cubic BaTiO3 (Pm-3m), +1% uniaxial strain along [110], other dimensions held / GLLB-SC / CBM effective mass: 0.77 m_e; vs experimental value: unstrained BaTiO3 (phase not stated): electron mass = 10 m_e (smallest effective mass, slightly oxygen-deficient)
Ta3Sb (Pm-3n, cubic) / SevenNet-l3i5 (machine-learned potential) / heat of formation: -0.11 eV/atom
WMo3 (Cmmm, orthorhombic) / DFT (LDA) / theoretical electronic band gap: 0.00 eV
CdZnS2 (P3m1, trigonal), -3.6% strain applied along the [0001] axis / GW (G0W0@PBE) / theoretical lowest direct band-gap energy E_dir: 2.570 eV
SiGe3C4 (P-43m, cubic), (111)-plane biaxial strain: -3% / HSE06@PBE / theoretical lowest direct band-gap energy E_dir: 2.340 eV
Pt8GeSi7 (Pm, monoclinic) / DFT-PBEsol / unit-cell parameter a: 5.608 Å / lattice parameter b: 7.239 Å / c lattice constant: 5.934 Å / mass per unit volume: 12.62 g/cm^3 / mean nearest-neighbour distance: 2.426 Å / conventional unit-cell parameter β: 90.09 °
Pb2ZrSnO6 (Amm2, orthorhombic) / DFT-PBEsol / theoretical lowest direct band-gap energy E_dir: 2.272 eV
InAlN2 (P3m1, trigonal) / DFT-PBE / cell volume per atom: 13.2 Å^3/atom
Co7Cu3 (Amm2, orthorhombic), +2% [010] uniaxial strain, lateral dimensions fixed / MEAM (force field) / strain-induced change in total energy: 4.111 meV/atom / σ_uniaxial (tensile > 0): 5.602 GPa
CuNi4FeS8 (F-43m, cubic), +2% strain applied along the [111] axis / LAK / density of states within about 0.4 eV of the Fermi energy: 0.528 states/eV per atom
Zr2Si3C3Sn2 (R3m, rhombohedral) / DFT (LDA) / density of states within about 0.2 eV of the Fermi energy: 0.286 states/eV per atom
ErZnPb (F-43m, cubic), (001)-plane biaxial strain: +1.5% / DFT-PBEsol (remark: not the ground state) / mass per unit volume: 9.737 g/cm^3 / mean nearest-neighbour distance: 2.899 Å / shortest Zn nearest-neighbour distance: 2.899 Å / maximum first-shell bond length around zinc: 2.899 Å / perpendicular strain ε_⊥ along the (001) normal: -0.935 %
Bi2RuAlO6 (P4/mmm) / BLYP / net magnetization: 0.11 μB per atom
SnSi7C8 (Pm, monoclinic) / GFN1-xTB (tight binding) / theoretical lowest direct band-gap energy E_dir: 2.314 eV
ScAlN2 (R-3m, rhombohedral) / HSEsol / theoretical electronic band gap: 1.88 eV
In4GaAlAs6 (Cm) / MACE-MPA-0 (machine-learned potential) / frequency of the lowest Γ-point optical mode (negative values denote imaginary frequencies): 44.56 cm-1
Ag3Sb (Pmm2) / DFT-PBE / density of states within about 0.2 eV of the Fermi energy: 0.294 states/eV per atom / mean magnitude of the group velocity on the Fermi surface: 8.769 10⁵ m/s
CdHgSTe (Pmm2, orthorhombic), (001)-plane biaxial strain: +2%, cell clamped out of plane / MS2 / theoretical electronic band gap: 0.00 eV
antifluorite Li2Se / DFT-PBEsol (remark: without LO-TO splitting) / highest Γ-point phonon frequency: 352 cm-1
LaGe2SbTe5 (P3m1, trigonal) / DFT (r2SCAN) / theoretical lowest direct band-gap energy E_dir: 0.687 eV
SiGe (P-3m1, trigonal), (11-20)-plane biaxial strain: +1.6% / Tersoff (force field) / strain-induced change in total energy: 6.032 meV/atom / direction-averaged in-plane stress σ_ip (positive for tension): 2.772 GPa
fluorite-type PtAl2 (Fm-3m, cubic) / WC / compression modulus: 130 GPa
Pb3SiO (Pm-3m, cubic) / DFT (r2SCAN) / theoretical electronic band gap: 0.00 eV
BaTaAsO2 (P4/mmm, tetragonal) / LDA (VWN) / density of states within about 0.2 eV of the Fermi energy: 0.216 states/eV per atom